Computed values

Compound, Space group, Functional, Vibrational free energy (50 K) [meV/atom], Vibrational free energy (100 K) [meV/atom], Vibrational free energy (200 K) [meV/atom], Vibrational free energy (298 K) [meV/atom], Vibrational free energy (600 K) [meV/atom], Vibrational free energy (1000 K) [meV/atom]
In₂IrO₆, P4₂/mnm, DFT-r2SCAN, 66, 65, 55, 38, -50, -222
SnSO₄, P1̄, r²SCAN+rVV10, 84, 80, 67, 47, -46, -222
Sr₄Fe₄O₁₁, Cmmm, r²SCAN+U, 57, 55, 45, 26, -69, -252
CdS, R3m, r²SCAN+rVV10, 31, 25, 3, -30, -174, -424
MnCrAsO₆, P4₂nm, r²SCAN+U, 84, 83, 79, 68, 4, -135
MnGe₂Te₄, R3̄m, r²SCAN+rVV10, 20, 13, -14, -53, -217, -494
Mg2Si, Fm-3m, DFT-r2SCAN, 43, 41, 30, 8, -98, -298
CsRb2SiF7, P4/mbm, DFT-r2SCAN, 49, 45, 26, -1, -123, -342